Computed values

Crystal	System	Functional	Remark	lg(r/s⁻¹) per vacant site for reaction from the gas phase at 300 °C and 1 Torr	lg(r/s⁻¹) per vacant site for reaction from the gas phase at 400 °C and 1 Torr	log10(k/s⁻¹) from the adsorbed state at 100 °C	log10(k/s⁻¹) from the adsorbed state at 200 °C	log10(k/s⁻¹) from the adsorbed state at 300 °C	log10(k/s⁻¹) from the adsorbed state at 400 °C
(101)-oriented alpha-cristobalite SiO2 with a silanol number of 4.9 OH/nm2 (all single silanols)	reaction O-BH2* + NH3 → O-BH(NH2)* + H2 (co-reactant's ligand exchange; following O-H* + BH3 → O-BH2* + H2; the grafted B is bonded to one O of the surface), in-plane supercell area of 1.63 nm²	transition-state theory on HSE06-D3(BJ)//r2SCAN+rVV10 with a CCSD(T) cluster correction	r2SCAN+rVV10 missed its lab check on barriers	-0.4	-0.3	-3.9	-0.5	1.7	3.3